- orthorhombic SrScCuSeTe₂(110) slab (space group Cmcm, No. 63), 11.9-Å-thick slab: r²SCAN+D3(BJ)-ATM+SOC surface energy γ 0.7 J/m^2